| Formula | Case | Method | Remark | Result |
|---|---|---|---|---|
| zinc-blende GaAs | Pd substituting for Ga (Pd_Ga), net charge -1 per defect, number density 1 x 10^20/cm^3, scattering by free charge carriers excluded | r2SCAN + T-matrix and Boltzmann transport | this method missed its lab check on dopants that give free carriers; the defect's scattering is probably a little low; rough, as its electronic state depends on the k-points; rough, as an atom is too loosely held to be harmonic; sensitive to a small gap between the defect's levels | kL (T = 300 K, boundary scattering length 20 nm) 5.30 W m⁻¹ K⁻¹; kL (T = 300 K, boundary scattering length 100 nm) 9.48 W m⁻¹ K⁻¹; kL (T = 300 K, boundary scattering length 1000 nm) 13.9 W m⁻¹ K⁻¹ |
| the reaction AlH2(N(CH3)2)* → AlH(N(CH3)2)* + H* on Al/Ir-terminated IrAl(110) | - | rev-vdW-DF2 | this method missed its lab check | apparent activation energy relative to the gas-phase reactant -3.53 eV |
| the aqueous conversion of [Zr(C3H2O4)(OH)3(H2O)]⁻ (distorted octahedral, singlet, ligand bound by 2 carboxyl O) to [Zr(C3H2O4)(OH)3(H2O)2]⁻ (octahedral, singlet, ligand bound by 1 carboxyl O) | balanced by liquid water; ligand, in any protonation state: malonate | LC-ωPBE-D3(BJ)/SMD//B3LYP-D4 with no outer waters | not checked against measurements | standard-state Gibbs free energy change (25 °C) 24.9 kJ/mol |
| Ti(CH3)Cl2 adsorbed on Si-terminated C49-TiSi2(021) (axes a < c < b) | - | rev-vdW-DF2 | the surface itself rearranges | closest Ti(ads)–Si(surf) contact 2.37 Å; shortest adsorbate-surface Ti-Ti bond length 3.10 Å; closest C(ads)–Si(surf) contact 1.95 Å; closest Cl(ads)–Ti(surf) contact 2.59 Å; Ti–C bond length in the adsorbate 2.66 Å; largest C-H bond length inside the adsorbate 1.11 Å |